Q: What does HSE give for N(i) in cubic AlSb (F-43m, No. 216)?
A: The distance from the N atom to its nearest neighbour, Al (charge +1) is 1.82 Å, the distance from the N atom to its nearest neighbour, Al (charge 0) is 1.80 Å, the distance from the N atom to its nearest neighbour, Al (charge -1) is 1.78 Å and the distance from the N atom to its nearest neighbour, Al (charge -3) is 1.91 Å.